First-principles data

MoTiV2Si4 (space group Pmm2)
functional: DFT-LDA
remark: doubtful: it includes the strain energy of another functional's geometry
formation energy per atom: -0.41 eV/atom

ordered Mg0.5Zn0.5Se0.5Te0.5 (space group Cc)
functional: r2SCAN meta-GGA
crystallographic density Dx: 4.451 g/cc
mean NN distance: 2.547 Å
lattice constant a: 8.580 Å
length of lattice vector b: 8.577 Å
unit-cell edge length c: 7.344 Å
conventional-cell β: 125.1 °

Ag2BaP2 (space group I4/mmm)
functional: r2SCAN meta-GGA
DOS near EF (about ±0.2 eV): 0.204 states/eV per atom
polarization-averaged intraband plasma energy: 2.044 eV
ωp (basal plane): 2.131 eV
unscreened plasma frequency along c: 1.858 eV
bulk resistivity × MFP, directional mean: 62.32 10⁻¹⁶ Ω m²
ρλ perpendicular to the c-axis: 56.64 10⁻¹⁶ Ω m²

ordered Sn0.625Si0.375 (space group Cm)
functional: HSE06 hybrid DFT
remark: without LO-TO splitting
ω_max(Γ): 354 cm^-1

Au2IrCd3 (space group P4/mmm)
functional: GGA-PBEsol
B0: 137 GPa

CuRh (space group Amm2)
functional: AM05
DOS near EF (about ±0.2 eV): 1.340 states/eV per atom

SnCa2F8 (space group C2/m)
functional: GGA-PBEsol
formation energy per atom: -3.29 eV/atom

InSc2YN4 (space group Pmmm)
functional: GGA-PBEsol
volume per atom: 12.4 Å^3/atom

MgLiRbCl4 (space group I4mm)
functional: HSE06 hybrid DFT
calculated direct band gap: 5.955 eV
direction-averaged hole mass mh (harmonic mean): 1.183 m₀

strontiofluorite (SrF2), relaxed from Pnma
functional: r²SCANh
remark: doubtful: a label or description may not fit the structure that was computed
calculated band-gap energy: 8.59 eV

Zn4W2Ti5Sc (space group I4/mmm)
functional: PET-OMat-S (machine-learned potential)
remark: doubtful: the cell and its end members may not have kept one structure
energy relative to the composition-weighted average of Ti3WZn2 and Sc3WZn2 in their P4/mmm forms: -29.85 meV atom⁻¹

LuAgSSe (space group R-3m), +3% biaxial strain in the (11-20) plane, other dimensions held
functional: r²SCAN+D3(BJ)
calculated band-gap energy: 1.70 eV